Calculated properties

## calcium zinc antimonide Ca2ZnSb2 (space group I-42d)
HSE06 hybrid DFT results
calculated band-gap energy: 0.56 eV

## yttrium gallium oxide Y4Ga2O9 (space group P21/c)
HSE06 hybrid DFT results
calculated band-gap energy: 5.36 eV

## Al2Cr2WO12 (space group P-1)
HSE06 hybrid DFT results
calculated band-gap energy: 3.77 eV

## AgSb2O6 (space group C2/c)
HSE06 hybrid DFT results
calculated band-gap energy: 2.00 eV